First-principles data

We ran DFT-LDA on monoclinic Ta<sub>3</sub>VO<sub>10</sub> in Pm (9 GPa) and found that its reciprocal of the direction-averaged inverse hole effective mass is 2.101 m0.
When LuZn3PAs2 in P-6m2 (-1% uniaxial strain along [0001]) is calculated with PBEsol+U, the reciprocal of the direction-averaged inverse hole effective mass is 0.280 m0, the total energy per atom referenced to zero strain is 1.324 meV atom⁻¹ and the stress along the uniaxial loading direction (positive for tension) is -1.734 GPa.
When an ultrathin sheet of ordered Sn<sub>0.5</sub>Ge<sub>0.5</sub>Se<sub>2</sub> is calculated with SCAN, the reciprocal of the direction-averaged inverse hole effective mass is 0.354 m0.
When Sn2SSe3 in P2/m (+1.2% biaxial strain in the (001) plane) is calculated with optB88-vdW, the reciprocal of the direction-averaged inverse hole effective mass is 0.521 m0.